Formula	Symmetry	System	Functional	Volume [Å³/atom]
potassium cadmium tin sulfide (K2CdSnS4)	I-42m, tetragonal	biaxially strained by +0.5% in the (110) plane	DFT-LDA	24